First-principles data

Within DFT (LDA), tetragonal ordered MgS0.4Te0.6 (I-4m2) (+1.8% shear deformation between [110] and [001]) is found to have an energy relative to the unstrained structure of 0.516 meV per atom and a τ of 0.327 GPa.
trigonal PbCa2Se3 (P-3m1) was studied in WC, where its m_e* equals 0.22 m₀.
tetragonal ZnTiZr (P4/nmm) was studied in DFT (r2SCAN), where its density of states within about 0.2 eV of the Fermi energy equals 1.024 states/eV per atom, its unscreened plasma energy averaged over polarisation directions equals 3.699 eV, its intraband plasma energy for polarisation parallel to the basal plane equals 4.119 eV, its intraband plasma frequency ω_p (E ∥ c) equals 2.667 eV, its direction-averaged ρλ equals 11.33 10⁻¹⁶ Ω m² and its resistivity–mean free path product in the basal plane equals 9.212 10⁻¹⁶ Ω m².
rhombohedral InC3O6H3 (R3m) was studied in hybrid DFT (HSE06), where its theoretical electronic band gap equals 4.3 eV.